When orthorhombic MgMnS4Zr (No. 74) is calculated with r2SCAN meta-GGA, the largest sphere-integrated spin magnetisation is 4.32 μB and the energy difference E_non-AM − E_AM between the most stable non-altermagnetic and altermagnetic orders is -9.7 meV per magnetic atom. We ran r2SCAN meta-GGA on La3Co3Sb (P21/m) and found that its average volume per atom is 24.9 Å³ per atom. We ran r2SCAN meta-GGA on tetragonal Au7GaSr2 (No. 115) and found that its total DOS at the Fermi energy calculated with SOC is 0.40 per eV per atom. When tetragonal AlCa2Mg (No. 123) is calculated with r2SCAN meta-GGA, the volume-normalized absorption cross section of a small nanosphere in water (400–700 nm) is 27 μm²/μm³ and the volume-normalized absorption cross section of a small nanosphere in water (700–1350 nm) is 6.9 μm²/μm³. We ran r2SCAN+rVV10 shifted to the HSE06 gap on tetragonal ClSbSe2Sr4 (No. 139) and found that its long-wavelength index of refraction is 2.35, its ion-clamped dielectric constant is 5.52, its real refractive index (589 nm) is 2.69, its long-wavelength refractive-index anisotropy is 0.049, its birefringence value (Δn) at λ = 589 nm is 0.050 and its threshold energy for direct absorption of 1 per micrometer is 1.77 eV. When HgPaI6 (C2/m) is calculated with HSE06 hybrid DFT, the calculated E_g is 1.63 eV. When tetragonal NiPtRhTa (No. 119) is calculated with r2SCAN meta-GGA, the worst-axis resistivity scaling figure of merit ρ_0 × λ is 12.6 ×10⁻¹⁶ Ω m². We ran HSE06 hybrid DFT on rhombohedral Br3InTl2 (No. 167) and found that its calculated minimum direct band gap is 1.84 eV, its calculated band-gap energy (incl. SOC) is 1.67 eV and its calculated E_g^dir (with SOC) is 1.67 eV. We ran r2SCAN meta-GGA on hexagonal Ba6O17Ti4Y2 (No. 194) and found that its n(Ba 5p) per atom summed over filled states is 5.9, its band center ε_5p − E_VBM of occupied Ba states is -10.99 eV, its n(Y 4d) per atom summed over filled states is 1.3, its band center ε_4d − E_VBM of occupied Y states is -2.82 eV, its n(Ti 3d) per atom summed over filled states is 2.1 and its band center ε_3d − E_VBM of occupied Ti states is -2.80 eV. When tetragonal HfRh9Sc2 (No. 123) is calculated with r2SCAN meta-GGA (remark: metallic, and in good metals electrons carry most of the heat), the B/G is 2.11, the longitudinal wave velocity is 5.62 km/s, the v_t is 3.03 km/s, the average speed of sound is 3.38 km/s, the θ_Debye is 409 K and the lower limit of lattice thermal conductivity is 1.1 W/(m·K). When orthorhombic GaInO5Sr2 (No. 36) is calculated with r2SCAN meta-GGA, the pressure coefficient of the band gap dE_g/dP is 32.7 meV/GPa, the calculated change in band gap per unit volumetric strain is -3.46 eV, the calculated change in the smallest direct energy gap per unit volumetric strain is -3.87 eV and the bulk modulus under hydrostatic loading is 106 GPa. When ScSi (Cmcm) is calculated with r2SCAN meta-GGA, the n(Sc 3d) per atom summed over filled states is 2.0, the centre of gravity of the occupied Sc 3d states with respect to the Fermi energy is -1.84 eV, the n(Si 3p) per atom summed over filled states is 3.1 and the centre of gravity of the occupied Si 3p states with respect to the Fermi energy is -3.28 eV. We ran r2SCAN+rVV10 on tetragonal Bi8Pt3Sr4 (No. 115) and found that its average volume per atom is 29.8 Å³ per atom. We ran r2SCAN meta-GGA on rhombohedral Al9CaSr2 (No. 166) and found that its stiffness coefficient c11 is 104 GPa, its stiffness coefficient c12 is 31.7 GPa, its stiffness coefficient c13 is 34.6 GPa, its stiffness coefficient c33 is 116 GPa, its stiffness coefficient c44 is 34.0 GPa and its stiffness coefficient c14 is -5.9 GPa. We ran r2SCAN meta-GGA on TaPd4Pt (C2/m) and found that its reflectivity at 450 nm is 60 %, its reflectivity at 550 nm is 58 %, its reflectivity at 633 nm is 57 % and its reflectivity at 650 nm is 57 %. When tetragonal Ge2NpO8Y (No. 119) is calculated with r2SCAN meta-GGA, the μ_0M_s is 0.15 T. When hexagonal B6Hf2Mo (No. 191) is calculated with r2SCAN meta-GGA, the electric field gradient V_zz at Hf is 9.69 ×10²¹ V/m², the η_Q(Hf) is 0.00, the Hf NQCC (absolute value) is 789 MHz, the highest nuclear quadrupole resonance frequency of hafnium is 169 MHz, the electric field gradient V_zz at Mo is 1.69 ×10²¹ V/m² and the η_Q(Mo) is 0.00. We ran r2SCAN+rVV10 on rhombohedral CsI6LaRb2 (No. 146) and found that its average volume of cesium atoms by Bader partitioning is 40.6 Å³, its average volume of rubidium atoms by Bader partitioning is 30.5 Å³, its average volume of lanthanum atoms by Bader partitioning is 23.4 Å³ and its average volume of iodine atoms by Bader partitioning is 59.5 Å³. When Sr6Nb7O21 (R-3) is calculated with r2SCAN meta-GGA, the bulk elastic modulus is 194 GPa. When AgZrO(AsO4) (C2/c) is calculated with r2SCAN meta-GGA, the average volume of silver atoms by Bader partitioning is 19.8 Å³, the average volume of zirconium atoms by Bader partitioning is 10.1 Å³, the average volume of arsenic atoms by Bader partitioning is 7.7 Å³ and the average volume of oxygen atoms by Bader partitioning is 14.9 Å³. When tetragonal Al4Co3Fe (No. 123) is calculated with r2SCAN meta-GGA, the reflectivity at 450 nm is 43 %, the reflectivity at 550 nm is 50 %, the reflectivity at 633 nm is 52 % and the reflectivity at 650 nm is 51 %. When Y2PtAuAl4 (Amm2) is calculated with r2SCAN meta-GGA, the worst-axis resistivity scaling figure of merit ρ_0 × λ is 50.7 ×10⁻¹⁶ Ω m². When trigonal AuPdPt (No. 156) is calculated with r2SCAN meta-GGA, the colour parameter L* is 86, the a* coordinate in CIELAB color space is 1, the yellowness (b*) is 4 and the C* is 4. We ran r2SCAN+U on orthorhombic CuMn2O4 (No. 74) and found that its ΔE_f is -1.65 eV per atom.